- α-cristobalite SiO2(101) with 4.9 single silanols per nm², reaction O-Ru(EtCp)* + O3 → O-Ru(EtCpO3)* (oxidant's insertion; following O-H* + Ru(EtCp)(dmpd) → O-Ru(EtCp)* + Hdmpd; the grafted Ru is bonded to one O and one OH of the surface; dmpd = 2,4-dimethylpentadienyl), 1.63 nm² cell: r2SCAN+rVV10 change in zero-point energy from the separated reactants to the product 0.14 eV